Rh4Zn2AlSn (#123) by r2SCAN → resistivity times mean free path along worst axis 21.5 ×10⁻¹⁶ Ω m²